DFT results

Ga4O3(AsO4)2 (P1)
functional: r2SCAN+D4
energy above competing phases: 69 meV/atom

Cs₂Te₂S (Pnma, No. 62)
functional: r2SCAN+rVV10
energy above competing phases: 15 meV/atom